Formula; Space group; System; Functional; Remark; Result
Hg3Zn2Se2Te3; Cm; -; r2SCAN meta-GGA; -; "length of lattice vector a 14.63 Å; b 4.371 Å; unit cell dimension c 10.78 Å"
SrCd2As2; P-3m1, no. 164; copper-for-cadmium substitution, 1 in 12; BLYP; doubtful: it includes the strain energy of another functional's geometry; ΔE_sub 0.95 eV
Al3Ga2N3As2; C2; -; HSE06 hybrid DFT; -; "calculated density 4.653 g/cm3; mean nearest-neighbour distance 2.025 Å; length of lattice vector a 10.86 Å; b 4.919 Å; unit cell dimension c 7.681 Å; ∠(a, c) of the conventional cell 134.2 degrees"
SrMn2F6 (010) surface; C2/m, no. 12; 8.1 Å film; r2SCAN meta-GGA; not the ground state; net magnetic moment μ 1.11 Bohr magnetons per atom
La2Sc2Sb2P (100) surface; I4/mmm, no. 139; 12.0 Å film; r2SCAN meta-GGA; -; workfunction 3.20 eV
Ca2V2O7; C2/m; (110) surface, 16.7 Å film; r2SCAN+D3(BJ)-ATM; -; E_vac − E_VBM 7.10 eV
HfRhGe (10-10) surface; P-62m, no. 189; 5.7 Å film; HSE06 hybrid DFT; -; theoretical bandgap 0.00 eV
Sr2PtNiO6 (11-20) surface; R-3, no. 148; 8.3 Å film; HSE06 hybrid DFT; doubtful: it includes the strain energy of another functional's geometry; specific surface energy 1.13 J m⁻²